Calculated properties

[DFT-PBEsol] Ba1 O3 P1 (P21/c): a-axis lattice constant = 6.179 angstrom, cell length b = 6.790 angstrom, lattice constant c = 9.956 angstrom, ρ = 4.106 g cm⁻³, average nearest-neighbour interatomic distance = 1.774 angstrom, cell angle beta (conventional cell) = 123.1 degrees
[DFT-PBE] Co2 Fe2 Mn1 (Fmmm): a-axis lattice constant = 2.792 angstrom, cell length b = 4.002 angstrom, lattice constant c = 20.07 angstrom, ρ = 8.426 g cm⁻³, average nearest-neighbour interatomic distance = 2.440 angstrom, shortest Mn–X distance (X in the first shell) = 2.440 angstrom
[PBE+U] Mn3 O6 S1 (R3): a-axis lattice constant = 5.211 angstrom, lattice constant c = 13.35 angstrom
[PBE+U] Ba1 F7 In1 Ni1 (C2/c): a-axis lattice constant = 9.730 angstrom, cell length b = 9.687 angstrom, lattice constant c = 7.859 angstrom, cell angle beta (conventional cell) = 128.2 degrees